DFT results

crystal; case; method; remark; result
α-cristobalite SiO2(101) with 4.9 single silanols per nm²; "reaction O-ZnMe* + H → O-Zn* + CH4 (ligand's removal by a hydrogen atom; following O-H* + ZnMe2 → O-ZnMe* + CH4; the grafted Zn is bonded to one O of the surface), 1.63 nm² cell"; r2SCAN+rVV10; not checked against measurements; "forward reaction barrier from the adsorbed state 0.39 eV; transition-state energy relative to the separated reactants 0.36 eV; energy barrier of the reverse surface reaction, from adsorbed products 1.98 eV; overall energy barrier including desorption (largest rise from any state to a later one) 0.39 eV"
clean (0001) facet of α-phase Al2O3; reaction BCl3 → BCl2* + Cl* (dissociative adsorption), 1.37 nm² surface cell; r2SCAN+rVV10; this method missed its lab check on barriers; "forward reaction barrier from the adsorbed state 0.07 eV; transition-state energy relative to the separated reactants -2.01 eV"